With DFT (r2SCAN), we obtain for Y2RuB10 in Pbam, orthorhombic a B–B nearest-neighbor distance of 1.66 Å, a NN Ru–B separation of 2.20 Å and a NN Y–B separation of 2.90 Å. Calculations on MoPt2GeSi2 in Pmc21 with DFT (r2SCAN) yield a magnitude of the Ge quadrupole coupling constant of 42.7 MHz and a highest-frequency Ge NQR line of 6.90 MHz. Calculations on CaLa2Pt in Cmcm, orthorhombic with DFT (r2SCAN) yield a mean Bader atomic volume of calcium of 18.3 Å^3, a mean Bader atomic volume of lanthanum of 34.8 Å^3 and a mean Bader atomic volume of platinum of 38.0 Å^3. Calculations on Ca6Bi2ON in Fm-3m, cubic with DFT (r2SCAN) yield an absorption cross section per unit volume of a small sphere in water from 400 to 700 nm of 4.5 μm²/μm³ and an absorption cross section per unit volume of a small sphere in water from 700 to 1350 nm of 14 μm²/μm³.